First-principles data

We ran DFT-r2SCAN on a neutral Zn vacancy (VZn) in La₂Pd₅Zn₂ in P4/mmm, #123 (36-site supercell) and found that its density of states within about 0.4 eV of the Fermi energy is 0.416 states/eV per atom.
When Ga₂BP₃ in P3m1, #156 is calculated with PET-OMat-S (machine-learned potential), the polycrystalline shear modulus in the Voigt-Reuss-Hill approximation is 59.61 GPa, the Young's modulus E in the Hill approximation is 147.6 GPa, the elastic constant C11 is 168.6 GPa, the elastic constant C12 is 51.00 GPa, the elastic constant C13 is 47.67 GPa and the elastic constant C33 is 221.8 GPa.